Computed values

Within DFT (r2SCAN), the (10-10) surface of F1 Li2 O3 P1 (R-3) is found to have a surface formation energy of 0.21 J/m2.
Within DFT (r2SCAN), the (001) surface of Cs3 Ge4 Li1 (Pnma) is found to have a surface formation energy of 0.21 J/m2.
The (111) surface of Mn1 Pd1 Pt2 (P4/mmm) was studied in DFT (r2SCAN), where its surface formation energy equals 1.68 J/m2.
The (11-20) surface of In1 La1 Pt1 (P-62m) was studied in DFT (r2SCAN), where its surface formation energy equals 1.07 J/m2.